hydroxylated wurtzite ZnO(0001), with 5.6 bridging OH per nm², F atom (bonded to Zn of the surface; accepting 2 H bonds from O) of reacted HF (split into F (on Zn) and H (on O)), coverage 0.92 per nm² by r2SCAN+rVV10 (remark: the slab has an unscreened polarization field; other products may be lower) => bond length F-Zn (to the surface) 1.93 Å, shortest hydrogen-bond length from H to its acceptor (accepted from O) 1.57 Å, height above the adsorbate-free surface's top heavy atom 0.6 Å
a-InGaZnO4 functionalized with OH at 6.9 groups/nm², F atom (bonded to Zn and Ga of the surface) of reacted NF3 (split into FNO (with O from the slab, with no bond to the surface), F (on Ga and Zn) and F (on Ga)), coverage = 0.86/nm2 by r2SCAN+rVV10 (remark: one small patch, and a learned potential made the glass; the surface is metastable, as it has a lower form; other products may be lower) => bond length F-Zn (to the surface) 1.91 Å, bond length F-Ga (to the surface) 1.97 Å, height above the adsorbate-free surface's top heavy atom -0.6 Å